Computed values

Within HSE06+D3(BJ)//r2SCAN+rVV10, a single Zn adatom on α-cristobalite SiO2(101) with 4.9 single silanols per nm² (no chemical reaction with the support) (remark: the same calculation in r2SCAN+rVV10 missed its lab check) is found to have an E$_b$ = E$_{slab}$ + E$_{atom}$ − E$_{slab}$+atom of 0.28 eV.